Computed values

At the r²SCAN+rVV10 level, EtCOOH adsorbed on bare monoclinic HfO2(-111) (molecular adsorption, coverage 0.76 nm⁻²) (remark: at best metastable, as a reacted form is lower in r2SCAN+rVV10; a bond of the surface opens) shows a shortest adsorbate–surface O–Hf distance of 2.03 Å, a shortest adsorbate–surface C–O distance of 1.42 Å, a closest H···O hydrogen-bonding contact from adsorbate O-H to the acceptor O of 1.83 Å, a largest adsorption-induced change in C-O bond length of 0.147 Å, a largest adsorption-induced change in O-H bond length of 0.024 Å and a largest C-C bond length change upon adsorption of 0.011 Å.